Simulation summary

r2SCAN molecular dynamics predicts that the recoil ejection of HfBr2 from the surface of amorphous HfO2 with 6.7 OH per nm², then modified (OH replaced by Br: 6.7 per nm²) (kick along the outward normal to the group HfBr2 as a whole, which has 2 Hf-O and 1 Hf-Br bonds to the surface and whose Hf lies 2.07 Å below the highest atom, 1.19 nm² cell at 0 K, one trajectory after a recoil of 11.31 eV, the departing fragment being the kicked atoms with any ligands that hung on them, less any that have broken away) (remark: may be off, as the trajectory didn't conserve energy well; a learned potential made the glass) has a M_frag (atomic spheres) at 191.23 fs of 0.00 Bohr magnetons, a M_frag (atomic spheres) at 227.13 fs of 0.00 Bohr magnetons, a M_frag (atomic spheres) at 262.97 fs of 0.00 Bohr magnetons, a M_frag (atomic spheres) at 307.73 fs of 0.00 Bohr magnetons and a M_frag (atomic spheres) at 363.93 fs of 0.00 Bohr magnetons.